DFT results

| Formula | Symmetry | Theory | Result |
|---|---|---|---|
| Bi1 O4 Pt2 | I4_1/a, tetragonal | r²SCAN | states at the Fermi level per eV per atom of its element (Bi 6s) 0.11; states at the Fermi level per eV per atom of its element (Bi 6p) 0.030; states at the Fermi level per eV per atom of its element (Pt 5d) 0.52; states at the Fermi level per eV per atom of its element (O 2p) 0.22 |
| Ca2 Mn1 Pd3 Sb4 | P-4m2, tetragonal | r²SCAN | states at the Fermi level per eV per atom of its element (Ca 3d) 0.17; states at the Fermi level per eV per atom of its element (Mn 3d) 0.39; states at the Fermi level per eV per atom of its element (Pd 4d) 0.30; states at the Fermi level per eV per atom of its element (Sb 5s) 0.047; states at the Fermi level per eV per atom of its element (Sb 5p) 0.41 |
| LaNiPdAl | R3m | r²SCAN | states at the Fermi level per eV per atom of its element (La 5d) 0.65; states at the Fermi level per eV per atom of its element (La 4f) 0.092; states at the Fermi level per eV per atom of its element (Ni 3d) 0.40; states at the Fermi level per eV per atom of its element (Pd 4d) 0.15; states at the Fermi level per eV per atom of its element (Al 3p) 0.64 |
| Ga3 In1 La2 Pt4 | P-4m2, tetragonal | r²SCAN | states at the Fermi level per eV per atom of its element (Ga 4p) 0.60 |
| Fe5 Pd5 Pt2 | C2/m, monoclinic | r²SCAN | states at the Fermi level per eV per atom of its element (Fe 3d) 0.64; states at the Fermi level per eV per atom of its element (Pd 4d) 0.34; states at the Fermi level per eV per atom of its element (Pt 5d) 0.29 |
| La2 Ru1 Zn2 | C2/m, monoclinic | r²SCAN | states at the Fermi level per eV per atom of its element (La 5d) 0.85; states at the Fermi level per eV per atom of its element (La 4f) 0.096; states at the Fermi level per eV per atom of its element (Ru 4d) 0.51; states at the Fermi level per eV per atom of its element (Zn 3d) 0.010 |
| Ir6 Mn1 Ti5 | P2/m, monoclinic | r²SCAN | states at the Fermi level per eV per atom of its element (Ti 3d) 0.92; states at the Fermi level per eV per atom of its element (Mn 3d) 0.41; states at the Fermi level per eV per atom of its element (Ir 5d) 0.29 |
| Ge3 Sr1 V1 | P6_3/mmc, hexagonal | r²SCAN | states at the Fermi level per eV per atom of its element (Sr 4d) 0.096; states at the Fermi level per eV per atom of its element (V 3d) 1.17; states at the Fermi level per eV per atom of its element (Ge 4s) 0.015; states at the Fermi level per eV per atom of its element (Ge 4p) 0.17 |
| Ag1 Mo1 O5 Pd1 | C2/c, monoclinic | r²SCAN | states at the Fermi level per eV per atom of its element (Ag 4d) 0.59; states at the Fermi level per eV per atom of its element (Pd 4d) 0.55; states at the Fermi level per eV per atom of its element (Mo 4d) 0.042; states at the Fermi level per eV per atom of its element (O 2p) 0.16 |
| Mg1 Pt9 Sc2 | P4/mmm, tetragonal | r²SCAN | states at the Fermi level per eV per atom of its element (Sc 3d) 0.27; states at the Fermi level per eV per atom of its element (Pt 5d) 0.82 |
| C1 Ge2 Mo2 Y1 | P4/mmm, tetragonal | r²SCAN | states at the Fermi level per eV per atom of its element (Y 4d) 0.36; states at the Fermi level per eV per atom of its element (Mo 4d) 0.92; states at the Fermi level per eV per atom of its element (Ge 4s) 0.024; states at the Fermi level per eV per atom of its element (Ge 4p) 0.20; states at the Fermi level per eV per atom of its element (C 2p) 0.21 |
| YbPd2As2 | I4/mmm | r²SCAN | states at the Fermi level per eV per atom of its element (Yb 5d) 0.27; states at the Fermi level per eV per atom of its element (Yb 4f) 0.82; states at the Fermi level per eV per atom of its element (Pd 4d) 0.27; states at the Fermi level per eV per atom of its element (As 4s) 0.043; states at the Fermi level per eV per atom of its element (As 4p) 0.29 |
| Ag5 Pd6 Zn1 | Cmmm, orthorhombic | r²SCAN | states at the Fermi level per eV per atom of its element (Pd 4d) 0.44; states at the Fermi level per eV per atom of its element (Ag 4d) 0.068; states at the Fermi level per eV per atom of its element (Zn 3d) 0.006 |
| Ir3 La2 Mn1 Si4 | P-4m2, tetragonal | r²SCAN | states at the Fermi level per eV per atom of its element (La 5d) 0.67; states at the Fermi level per eV per atom of its element (La 4f) 0.088; states at the Fermi level per eV per atom of its element (Mn 3d) 0.52; states at the Fermi level per eV per atom of its element (Ir 5d) 0.50; states at the Fermi level per eV per atom of its element (Si 3p) 0.39 |
| PtAu | R-3m | r²SCAN | states at the Fermi level per eV per atom of its element (Pt 5d) 0.68; states at the Fermi level per eV per atom of its element (Au 5d) 0.098 |
| Li3 Np1 S6 Sn2 | C2/m, monoclinic | r²SCAN | states at the Fermi level per eV per atom of its element (Np 6d) 0.16; states at the Fermi level per eV per atom of its element (Np 5f) 0.37; states at the Fermi level per eV per atom of its element (Sn 5s) 0.56; states at the Fermi level per eV per atom of its element (Sn 5p) 0.030; states at the Fermi level per eV per atom of its element (S 3p) 0.31 |
| MnCoRhSb | F-43m | r²SCAN | states at the Fermi level per eV per atom of its element (Mn 3d) 0.096; states at the Fermi level per eV per atom of its element (Co 3d) 0.10; states at the Fermi level per eV per atom of its element (Rh 4d) 0.21; states at the Fermi level per eV per atom of its element (Sb 5s) 0.044; states at the Fermi level per eV per atom of its element (Sb 5p) 0.20 |
| Ta5V | Cmcm | r²SCAN | states at the Fermi level per eV per atom of its element (Ta 5d) 0.36; states at the Fermi level per eV per atom of its element (V 3d) 0.65 |
| Ni3 S4 Ta1 | P-43m, cubic | r²SCAN | states at the Fermi level per eV per atom of its element (Ni 3d) 0.66; states at the Fermi level per eV per atom of its element (Ta 5d) 0.088; states at the Fermi level per eV per atom of its element (S 3p) 0.11 |
| Ag4 Ba3 Pt2 | C2/m, monoclinic | r²SCAN | states at the Fermi level per eV per atom of its element (Ba 5d) 0.38; states at the Fermi level per eV per atom of its element (Pt 5d) 0.18; states at the Fermi level per eV per atom of its element (Ag 4d) 0.035 |
| La2IrAg | P21/m | r²SCAN | states at the Fermi level per eV per atom of its element (La 5d) 0.82; states at the Fermi level per eV per atom of its element (La 4f) 0.069; states at the Fermi level per eV per atom of its element (Ir 5d) 0.17; states at the Fermi level per eV per atom of its element (Ag 4d) 0.028 |
| Ca1 Cu1 F6 | R-3m, rhombohedral | r²SCAN | states at the Fermi level per eV per atom of its element (Ca 3d) 0.009; states at the Fermi level per eV per atom of its element (Cu 3d) 0.50; states at the Fermi level per eV per atom of its element (F 2p) 0.20 |
| Ag1 Pd3 Sn4 Sr2 | P-4m2, tetragonal | r²SCAN | states at the Fermi level per eV per atom of its element (Sr 4d) 0.45; states at the Fermi level per eV per atom of its element (Pd 4d) 0.24; states at the Fermi level per eV per atom of its element (Ag 4d) 0.083; states at the Fermi level per eV per atom of its element (Sn 5s) 0.053; states at the Fermi level per eV per atom of its element (Sn 5p) 0.55 |
| Hf6 In2 N1 | P-3m1, trigonal | r²SCAN | states at the Fermi level per eV per atom of its element (Hf 5d) 0.79; states at the Fermi level per eV per atom of its element (In 5s) 0.019; states at the Fermi level per eV per atom of its element (In 5p) 0.19; states at the Fermi level per eV per atom of its element (N 2p) 0.077 |